Computed values

hybrid DFT (HSE06) gives W on Ga's site in zinc-blende GaAs [F-43m] a dNN(W–As) at q = +1 of 2.45 Å, a tungsten displacement from the lattice site in the +1 charge state of 0.08 Å, a dNN(W–As) at q = 0 of 2.43 Å, a tungsten displacement from the lattice site in the 0 charge state of 0.02 Å, a dNN(W–As) at q = -1 of 2.41 Å and a tungsten displacement from the lattice site in the -1 charge state of 0.04 Å. RPBE on r²SCAN geometries gives molybdenum impurity atoms dissolved in ZrN [Fm-3m, cubic] (rich limits from the elemental reference phases or the onset of spontaneous vacancy formation, neglecting secondary compound phases) (remark: the same calculation in r2SCAN missed its lab check) an activation energy for Zr-vacancy-mediated diffusion at equilibrium under Zr-rich conditions, referenced to the most stable site of 5.48 eV and an equilibrium activation energy for diffusion by the Zr vacancy mechanism, relative to its most stable site (N-rich limit) of 3.51 eV. RPBE-D3//r²SCAN+rVV10 predicts that Si(nPr)Cl3 adsorbed on bare monoclinic WO3(001) (not dissociated, surface concentration 0.92E14 cm-2) (remark: not checked against measurements; at best metastable, as a reacted form is lower in r2SCAN+rVV10) has an energy of adsorption, negative when adsorption is favorable of -0.76 eV. harmonic transition-state theory on r²SCAN+rVV10//rev-vdW-DF2 gives detachment of the C(CHCH3)CHCHCHCHCH ring from Mo(cyclo[C(CHCH3)CHCHCHCHCH])* on Mo(111), with both the ring and Mo remaining adsorbed (remark: the same calculation in rev-vdW-DF2 missed its lab check on barriers; a much lower path may exist; an earlier saddle may be higher; no saddle, and the path may rise further) a log₁₀ of the forward rate constant kf (s⁻¹) at 200 °C of 1.6, a log₁₀ of the forward rate constant kf (s⁻¹) at 300 °C of 3.5, a log₁₀ of the forward rate constant kf (s⁻¹) at 400 °C of 4.9 and a log10 of the reverse rate constant in s⁻¹ at 300 °C, per site at unit coverages of 5.7.